* the reaction Hf(NH3)Br3* → Hf(NH3)Br2* + Br* on Hf/N-terminated HfN(100): rev-vdW-DF2 d(Hf–Br) at the transition state for the bond being cleaved 3.45 Å, TS imaginary mode frequency with a frozen slab (absolute value) 41 cm^-1, net charge on the adsorbate at the saddle point (Bader partitioning) -0.80 e, E_ZPE(TS) − E_ZPE(IS) 0.00 eV